First-principles data

interstitial H in the near-interface region of the HfO2/Ga-terminated GaAs(001) system (2.5 Å into the GaAs from interface 2, the lower cation-terminated (001) face of GaAs against HfO2, bonded to 1 As at charge +1, bonded to 1 Ga at charge -1) was studied in HSE06 (remark: one site in one model; a metastable level; this method missed its lab check; includes rebonding), where its vertical CTL from q = +1 to q = 0 with respect to the GaAs VBM equals 1.67 eV, its structural relaxation energy after vertical charging, q = +1 to q = 0 equals 0.48 eV, its vertical CTL from q = 0 to q = +1 with respect to the GaAs VBM equals 0.39 eV, its structural relaxation energy after vertical charging, q = 0 to q = +1 equals 0.81 eV and its mass-weighted structural difference between the equilibrium geometries in charge states +1 and 0 equals 5.7 amu^½ Å.